DFT results

* (010)-oriented monoclinic HfO₂ between two (001)-oriented TiN electrodes with O added at an areal density of 3.7 nm⁻², mean line of the regular Hf atoms 3 to 5.5 Å from the metal in the monoclinic HfO2(010) in a stack: r2SCAN ΔSCF (remark: one small model of the interface; the oxide's binding energies are probably too high) difference of the Hf 4f binding energy from that of gaseous HfF4 (the solid's counted from the Fermi level, and the gas's from the vacuum level) -8.36 eV